MoRh2Pt4 (C2/m); r²SCAN; resistivity times mean free path along worst axis 12.8 ×10⁻¹⁶ Ω m²
Zr8C4ON3 (R-3m); r²SCAN; resistivity times mean free path along worst axis 17.4 ×10⁻¹⁶ Ω m²
NdRu2Si2 (I4/mmm); r²SCAN; resistivity times mean free path along worst axis 18.2 ×10⁻¹⁶ Ω m²
ZrCoGe (P4/nmm); r²SCAN; resistivity times mean free path along worst axis 44.2 ×10⁻¹⁶ Ω m²; spin polarisation of current 31 %
Ni2Ru2Ir5 (P-1); r²SCAN; resistivity times mean free path along worst axis 9.24 ×10⁻¹⁶ Ω m²
Ti2MoRh9 (P4/mmm); r²SCAN; resistivity times mean free path along worst axis 12.7 ×10⁻¹⁶ Ω m²
BaAg6Ga2 (P4/mmm); r²SCAN; resistivity times mean free path along worst axis 17.1 ×10⁻¹⁶ Ω m²
Hf3Au4Si2 (P-62m); r²SCAN; resistivity times mean free path along worst axis 30.9 ×10⁻¹⁶ Ω m²
HfV2B4 (Immm); r²SCAN; resistivity times mean free path along worst axis 29.1 ×10⁻¹⁶ Ω m²
LaZn3 (Cmcm); r²SCAN; resistivity times mean free path along worst axis 16.2 ×10⁻¹⁶ Ω m²
RuS (P4/nmm); r2SCAN+rVV10; resistivity times mean free path along worst axis 97.2 ×10⁻¹⁶ Ω m²
Y2SbSe (Pmmn); r2SCAN+rVV10; resistivity times mean free path along worst axis 25.2 ×10⁻¹⁶ Ω m²
HfZr2Al (P4/mmm); r²SCAN; resistivity times mean free path along worst axis 16.0 ×10⁻¹⁶ Ω m²
Mg2PdAu8 (C2/m); r²SCAN; resistivity times mean free path along worst axis 14.1 ×10⁻¹⁶ Ω m²
Zr3TiSb2P2 (P3m1); r²SCAN; resistivity times mean free path along worst axis 54.6 ×10⁻¹⁶ Ω m²
Ni2GeSe3 (Imm2); r²SCAN; resistivity times mean free path along worst axis 38.0 ×10⁻¹⁶ Ω m²
Ni2Rh3O8 (C2/m); r2SCAN+U; resistivity times mean free path along worst axis 248 ×10⁻¹⁶ Ω m²
Y2PdPt9 (P4/mmm); r²SCAN; resistivity times mean free path along worst axis 22.6 ×10⁻¹⁶ Ω m²
ZrCrMn (Pm); r²SCAN; resistivity times mean free path along worst axis 31.8 ×10⁻¹⁶ Ω m²; spin polarisation of current -27 %
Y2Pd3Au3 (R32); r²SCAN; resistivity times mean free path along worst axis 16.0 ×10⁻¹⁶ Ω m²
La2Zn3Ga4Al (P-4m2); r²SCAN; resistivity times mean free path along worst axis 46.4 ×10⁻¹⁶ Ω m²
MgHfPd4Zn2 (P4/mmm); r²SCAN; resistivity times mean free path along worst axis 22.7 ×10⁻¹⁶ Ω m²
YAg7Zn5 (Imm2); r²SCAN; resistivity times mean free path along worst axis 14.4 ×10⁻¹⁶ Ω m²
WMnPd6 (P4/mmm); r²SCAN; resistivity times mean free path along worst axis 65.0 ×10⁻¹⁶ Ω m²; spin polarisation of current 26 %